Computed values

According to PBEsol ΔSCF on r2SCAN+rVV10 geometries, an S atom (in F4S; bonded to 4 F) of reacted SF6 (split into F4S (on Co) and 2 × F (on Co)) on bare Co(0001) (coverage 1.19 per nm²) (remark: its lab check passed, but had no case like this; other products may be lower) has a core-level S 2p3/2 binding energy (from the Fermi level, calibrated to one measured line) of 167.99 eV.

According to RPBE ΔSCF on r2SCAN+rVV10 geometries, an S atom (bonded to 2 O, and to 2 Ru of the surface) of intact adsorbed SO2 on pristine RuAl(110) (adsorbate coverage of 1.00 per nm²) (remark: its lab check passed, but had no case like this) has a core-level S 2p3/2 binding energy (from the Fermi level, calibrated to one measured line) of 164.90 eV.

At the PBEsol ΔSCF on r2SCAN+rVV10 geometries level, an S atom (bonded to 2 C, and to Ni of the surface) of intact adsorbed thiophene on bare NiAl(110) (coverage 1.08 per nm²) (remark: its lab check passed, but had no case like this) shows a core-level S 2p3/2 binding energy (from the Fermi level, calibrated to one measured line) of 163.24 eV.

At the HSE06 ΔSCF on r2SCAN+rVV10 geometries level, an S atom (in C2H5S; bonded to C, and to Al of the surface; accepting 2 H bonds from O) of the adsorbed product of the step OH* + EtSH → SEt* + H2O on hydroxylated α-Al2O3(0001), with 15.3 bridging OH per nm² (coverage 0.73 per nm²) (remark: its lab check passed, but had no case like this; the product may have lower forms) shows a core-level S 2p3/2 binding energy (from the vacuum level of the adsorbate-free surface, calibrated to one measured line) of 165.31 eV.

According to PBEsol ΔSCF on r2SCAN+rVV10 geometries, an S atom (in F3S; bonded to 3 F, and to Ru of the surface) of reacted SF4 (split into F3S (on Ru) and F (on Ru)) on Ru(0001)-(2×2) with 0.25 ML of O in hcp sites (adsorbate coverage of 0.99 per nm²) (remark: its lab check passed, but had no case like this; other products may be lower) has a core-level S 2p3/2 binding energy (from the Fermi level, calibrated to one measured line) of 166.97 eV.

According to RPBE ΔSCF on r2SCAN+rVV10 geometries, an S atom (bonded to 3 Ir of the surface) of adsorbed atomic S on clean Ir(111) surface (adsorbate coverage of 0.98 per nm²) has a core-level S 2p3/2 binding energy (from the Fermi level, calibrated to one measured line) of 162.09 eV.

According to r2SCAN ΔSCF on r2SCAN+rVV10 geometries, an S atom (bonded to 2 C, and to Mo of the surface) of intact adsorbed thiophene on Mo(110), with half a layer of O in threefold hollows (2×1) (coverage 0.89 per nm²) (remark: its lab check passed, but had no case like this) has a core-level S 2p3/2 binding energy (from the Fermi level, calibrated to one measured line) of 164.00 eV.

According to HSE06 ΔSCF on r2SCAN+rVV10 geometries, an S atom (bonded to N and Si of the surface; accepting an H bond from N) of reacted atomic S (turned into H2NS (with NH2 from the slab, on Si)) on β-Si3N4(0001) with 6.0 NH2 and 6.0 NH per nm² (coverage 0.67 per nm²) (remark: its lab check passed, but had no case like this; other products may be lower) has a core-level S 2p3/2 binding energy (from the vacuum level of the adsorbate-free surface, calibrated to one measured line) of 166.84 eV.